Computed values

Formula & Space group & System & Method & Remark & Result \\
\hline
gas-phase reaction [InH2Br]2 → 2 InH2Br & - & - & r2SCAN-D4//PBE0-D3(BJ) & not checked against measurements & enthalpy of dissociation at 298 K 124.0 kJ/mol \\
pair of neutral Li and Bi atoms in vacuum & - & collision treated classically, repulsive wall only, lowest state found, as a function of relative translational energy & scalar-relativistic CCSD(T) & not checked against measurements & transport cross section at 100 eV 2.49 Å²; transport cross section at 300 eV 1.34 Å²; transport cross section at 1000 eV 0.584 Å²; transport cross section at 3000 eV 0.244 Å² \\
H-covered Si(001)-2×1, with its top two layers of Ge & - & reaction H* + H* → H2(g) (recombinative desorption) with one atom from each of two neighbouring top atoms that aren't dimerised (GeH-H and GeH-H), surface cell area 2.36 nm² & rev-vdW-DF2//r2SCAN+rVV10 & not checked against measurements & ΔE_rxn (separated products) -0.13 eV; ΔE_rxn (adsorbed products, before desorption) -0.17 eV; product desorption energy 0.04 eV \\
cristobalite-like germanium diselenide & I4̄2d & Fᵢ defect & HSE06 & a lower state may be missing; the host's gap may be too narrow; this method missed its lab check & ε(+/-) − E_v 1.09 eV; E_c − ε(+/-) 1.39 eV \\
gaseous Si3Cl8 & - & name: octachlorotrisilane & ωB97M-V//ωB97X-D3(BJ) & - & Si 3p AO contribution to the excess-electron MO (optimized anion) 37 %; Si 3s AO contribution to the excess-electron MO (optimized anion) 31 %; Cl 3p AO contribution to the excess-electron MO (optimized anion) 19 %; portion of the geometry-optimised anion's extra-electron orbital falling outside the shells occupied in the free atoms 10 %; RMS radius of the excess-electron orbital in the relaxed anion 2.5 Å \\
Ir(CH₂CHCH₂)(CO)₃(ads) → Ir(CH₂CCH₂)(CO)₃(ads) + H(ads) on Si-terminated IrSi(011) (axes b < a < c) & - & - & rev-vdW-DF2 & this method missed its lab check & forward barrier E_a,fwd, referenced to the adsorbed reactant 1.45 eV; transition-state energy relative to the gas-phase reactant -1.49 eV \\
tetragonal (P42/nmc) HfO2 with Nb on 3.12% of the cation sites and N on 1.56% of the anion sites & - & stress-free, one quasi-random Hf31NbO63N cell & HSE06 on r2SCAN+rVV10 geometries & not checked against measurements & theoretical bandgap (counting any defect levels) 4.90 eV \\
SiC (silicon carbide) & P6₃mc & P_C substitutional defect at a (0001) double Shockley SF (DSSF) with (6,2) stacking, polytype 4H, Zhdanov numbers along the outward normal of the Si face, net charge +1 & PBEsol on rescaled r2SCAN geometries (VASP) & not checked against measurements; uncertain by about 0.01 eV from the potential step across the fault & energy change on moving the guest from a bulk cubic site on its lower-energy side of the polar fault to the site nearest the fault plane (negative if bound) 0.176 eV; energy change on moving the guest from a bulk cubic site on its lower-energy side of the polar fault to the lowest-energy site near the fault (negative if bound) 0.016 eV \\
Sc₂Ru₁₂P₇ & P6̄ & relaxed using the r2SCAN functional & r²SCAN & - & v_F (Fermi-surface average) 2.30 ×10⁵ m/s \\
La3ZrSb5 & P63/mcm & r2SCAN structure & HSE06 + Boltzmann transport with a constant mean free path & the same calculation in r2SCAN missed its lab check; without dispersion, so weakly bound layers or chains may lie too far apart; may not be converged; so anisotropic that a polycrystal's value can lie far from the mean & effective carrier density derived from the magnitude of the averaged Hall coefficient at 295 K 1.06 ×10²² cm⁻³; Hall mobility per nm of mean free path at 295 K 1.69 cm2/V·s \\
2H-WSe2 & P63/mmc & interstitial Cu, in the growth that favours it most, with chemical potentials relative to the elements of 0 eV for Cu & r2SCAN+rVV10 with HSE06 band edges & a lower state may be missing; the defect may not keep this charge in a larger cell; not checked against measurements & formation energy in the -1 charge state with the Fermi level at the valence band maximum 3.85 eV \\
bromellite (beryllia) & - & Y(Be) defect & DD-RSH-CAM & the carriers may be the host's own; this method missed its lab check on levels & E_ZPL (hole capture, initial charge 0) 9.16 eV; reorganisation energy λ for hole capture by a centre of charge 0 1.12 eV; mean phonon energy ħω for hole capture at q = 0 107 meV; lower limit on the Huang–Rhys factor for hole capture by a center of charge 0 10.5; classical barrier height E_b for nonradiative h⁺ capture at q = 0 14.38 eV; luminescence band maximum for radiative capture of a hole by the defect with charge 0 8.03 eV \\
V_O + N near the interface of a-HfO₂ on a-InGaZn₄O₇ & - & 0.2 angstroms inside the HfO₂ (amorphous) from interface 1 & HSE06 & one site in one model; a metastable level; the glass itself may hold the carrier; includes a wider rearrangement of the stack; this method missed its lab check & thermodynamic charge-state transition energy (+2/+1) measured from the valence band top of amorphous InGaZn₄O₇ 2.27 eV; thermodynamic charge-state transition energy (+1/0) measured from the valence band top of amorphous InGaZn₄O₇ 2.09 eV \\
TiSi₂ (titanium disilicide) & Fddd & Clᵢ diffusion, at rest Cl takes a site of Si and pushes that atom out, with a the shortest axis and c the longest, at the highest saddle for diffusion within the (010) plane, Cl next to 6 Si and 2 Ti, host Si displaced off the lattice sites & r²SCAN & - & shortest Cl-Si interatomic distance 2.28 Å; shortest Cl-Ti interatomic distance 2.34 Å; Cl–vacancy distance (vacancy on the nearest ideal Si site) 1.26 Å; chlorine hopping distance 1.33 Å \\
amorphous Al2O3 with 7.2 OH per nm² & - & reaction [C2H5O]* + MoCl5 → Cl* + [C2H5O]MoCl4 at a full inhibitor layer of ethanol (bound by EtOH + OH* → C2H5O* + H2O; 5.4 per nm²), 1.11 nm² cell, gas at 10 Pa & transition-state theory on optB88-vdW//r2SCAN+rVV10 & not checked against measurements; from a constrained structure, not a true saddle; in the adsorbed product the ligand only bridges to the surface; one patch of a glass that a learned potential made; the slab has a lower form; with estimated vibrations & log10 of the site-normalized net reaction rate in s⁻¹ at 250 °C, with competing channels neglected 2.7; log10 of the site-normalized net reaction rate in s⁻¹ at 400 °C, with competing channels neglected 1.6; log10 of the site-normalized net reaction rate in s⁻¹ at 550 °C, with competing channels neglected 0.9 \\
MoO₂Cl₂ on Si(100)-(2×1) with each dimer atom capped by a single F & - & adsorbed without dissociation, 0.85/nm² & rev-vdW-DF2//r2SCAN+rVV10 & not checked against measurements; a bond of the surface opens & adsorption energy (negative if bound) -0.63 eV \\
polar orthorhombic ZrO₂ (space group 29) with cation-site Al at 6.25% and compensating O vacancies on 1.56% of the O sublattice & - & stress-free, one Zr₃₀Al₂O₆₃ SQS, monodomain, 1 = long axis, 3 = polarization direction with fluorite as the nonpolar reference & r²SCAN & not checked against measurements & elastic constant C11 299 GPa; elastic constant C22 380 GPa; elastic constant C33 391 GPa; elastic constant C23 132 GPa; elastic constant C13 93 GPa; elastic constant C12 119 GPa \\
gas-phase conversion of Ta(CH₃)₃Cl₂ to Ta(SiH₃)(CH₃)₂Cl₂ via silylation by SiH₄ with release of CH₄ & - & - & ωB97X-D3(BJ) & - & S(TS) − S(separated reactants) at 298 K and 1 bar on the singlet spin surface -158.2 J/(mol K); ZPE(TS) − ΣZPE(isolated reactants) for the singlet path 10.8 kJ/mol \\
perovskite SrTiO₃:La,Na (1 La_Sr + 1 Na_Sr per 8 f.u.) & - & most stable configuration found, fully relaxed, C2 symmetry, pseudocubic a ≤ b ≤ c & r2SCAN+rVV10 & not checked against measurements; functionals disagree on whether it's polar; omits the quantum motion that keeps real SrTiO3 non-polar; includes local shifts around the defects & polar displacement parallel to a averaged over titanium sites 0.029 Å; avg. Ti polar shift ∥ b 0.029 Å; average polar displacement of Ti along c 0.000 Å \\
the gas-phase dissociative electron attachment e⁻ + CClBr2 → CBr2 + Cl⁻ & - & - & r2SCAN-D4//ωB97X-D3(BJ) & not checked against measurements & 0 K thermochemical limit for the reaction -0.46 eV \\
β-silicon nitride & P6₃/m & Hf(Si) defect, minimum-energy configuration at every charge state & HSE06 & not checked against measurements & ΔE^f (q = 0, hydrostatic, ΔV/V_0 = -1.5%) 296 meV; ΔE^f (q = 0, hydrostatic, ΔV/V_0 = +1.5%) -291 meV; formation enthalpy change of the defect in charge state 0 with -2% equibiaxial strain in the (001) plane 468 meV; formation enthalpy change of the defect in charge state 0 with +2% equibiaxial strain in the (001) plane -528 meV; change in defect formation energy at -1% strain under uniaxial stress along [100] for charge state 0, most favorable orientation 42 meV; change in defect formation energy at +1% strain under uniaxial stress along [100] for charge state 0, most favorable orientation -130 meV \\
perovskite CaTiO3 with 7 Hf for Ti in 8 formula units & - & one quasi-random cell, stress-free, space group P-1 & r2SCAN+rVV10 & not checked against measurements & effective co-ordination number of hafnium 6; maximum atomic displacement of Hf relative to its ideal position 0.00 Å; average Ti bond length 1.989 Å; shortest Ti bond length 1.986 Å; effective co-ordination number of titanium 6; maximum atomic displacement of Ti relative to its ideal position 0.00 Å \\
[Co(H₂O)₆]3+ + C₂H₄NO₂- = [Co(C₂H₄NO₂)(H₂O)₄]2+ + 2 H₂O (aqueous) & - & ligand, in any protonation state: glycinate & PBE0-D3(BJ)/SMD//B3LYP-D4 with no outer waters & the same calculation in ωB97M-V/SMD missed its lab check; the method's mean absolute error on like measurements is 8.8 log units & log K for binding at 25 °C 32.1 \\
rutile-type TiO₂–HfO₂ superlattice with (100) interfaces & - & 2 and 1 cation planes in turn, stress-free, space group Pnn2, the ideal rutile cell's axes & LDA & the same calculation in r2SCAN+rVV10 missed its lab check; the rutile cell can't hold a distortion that may lower it; the cell is polar, so this may be a frozen ferroelectric's response; undoped rutile TiO2 comes out much too soft & frequency of the a-polarised soft phonon 175 cm^-1; soft-mode wavenumber along b 155 cm^-1; soft TO mode frequency for E ∥ c 102 cm^-1; relative contribution of the soft mode to the lattice dielectric constant along a 0.57; proportion of the ionic dielectric response along b arising from the soft phonon 0.26; soft-mode share of the c-axis lattice permittivity 0.29 \\